First-principles data

Compound, Space group, System, Theory, Average volume per atom [Å³ per atom]
MgYPdAg, No. 216, -, GGA-PBEsol, 19.5
Al₅AsSb₄, No. 160, pressure: 2 GPa, GGA-PBEsol, 27.1